## hydroxylated wurtzite ZnO(0001), with 5.6 bridging OH per nm², surface Zn atom (bonded to 3 O, and to O of the adsorbate; 1.3 Å below the adsorbate-free surface's top heavy atom) beside adsorbed atomic O, coverage 0.92 per nm²
PBEsol ΔSCF on r2SCAN+rVV10 geometries results
remark: the slab has an unscreened polarization field; the slab's own field lowers the top's lines by roughly 0.2 eV against the substrate's; its calibration, in a metal, may not carry over; a bond of the surface opens
binding energy Eb of the zinc 2p3/2 level with respect to the vacuum level of the surface without adsorbates (calibrated to one measured line): 1024.41 eV

## amorphous InGaZnO4 with 6.9 OH groups/nm², surface Zn atom (bonded to 4 O; 2.6 Å below the adsorbate-free surface's top heavy atom) beside intact adsorbed (3-dimethylaminopropyl)dimethylindium, coverage 0.86 per nm²
PBEsol ΔSCF on r2SCAN+rVV10 geometries results
remark: its lab check passed, but had no case like this; one small patch, and a learned potential made the glass; the surface is metastable, as it has a lower form; partly dissociated, with a bond stretched by over 18%; its calibration, in a metal, may not carry over; a bond of the surface opens
binding energy Eb of the zinc 2p3/2 level with respect to the vacuum level of the surface without adsorbates (calibrated to one measured line): 1025.71 eV